First-principles data

formula & space group & case & theory & remark & E_f [eV] \\
\hline
BaGe₂Mg₄Si & P4/mmm & neutral interstitial germanium, 32-atom supercell, elemental reference states & AM05 & doubtful: it includes the strain energy of another functional's geometry & 0.7 \\
AgInScY & F4̄3m & neutral yttrium-on-indium antisite, 32-atom supercell, elemental reference states & PET-OMat-S (machine-learned potential) & - & 2.4 \\